First-principles data

With r2SCAN+rVV10, we obtain for cubic zinc-blende AlN with 33.3% of the cations substituted by Yb (fully relaxed Al32Yb16N48 supercell, one special quasi-random structure) an ECN of Al of 4.0, an average length of bonds to Al of 1.919 Å, an ECN of Yb of 4.0, an average length of bonds to Yb of 2.182 Å, an ECN of N of 3.6 and an average length of bonds to N of 1.965 Å.
Calculations on oxygen-deficient antipolar Pbca Hf0.5Zr0.5O2 with cation fractions of 6.25% Al and 3.12% Si compensated by vacancies at 1.56% of the oxygen positions (fully relaxed Zr15Hf14Al2SiO63 supercell, one special quasi-random structure) with r2SCAN+rVV10 yield an ECN of Al of 5.7, an average length of bonds to Al of 1.963 Å, an ECN of Hf of 6.6, an average length of bonds to Hf of 2.123 Å, an ECN of Zr of 6.7 and an average length of bonds to Zr of 2.141 Å.
Calculations on rock salt AlN with Dy on 33.3% of the cation sites (stress-free, one quasi-random Al32Dy16N48 cell) with r2SCAN+rVV10 yield an ECN of Al of 4.7, an average length of bonds to Al of 2.011 Å, an ECN of Dy of 5.4, an average length of bonds to Dy of 2.335 Å, an ECN of N of 4.2 and an average length of bonds to N of 2.066 Å.
With r2SCAN+rVV10, we obtain for cubic zinc-blende Al0.67Sc0.33N with 8.33% of the cations substituted by Gd (fully relaxed Al28Sc16Gd4N48 supercell, one special quasi-random structure) an ECN of Al of 4.0, an average length of bonds to Al of 1.920 Å, an ECN of Sc of 4.0, an average length of bonds to Sc of 2.081 Å, an ECN of Gd of 4.0 and an average length of bonds to Gd of 2.235 Å.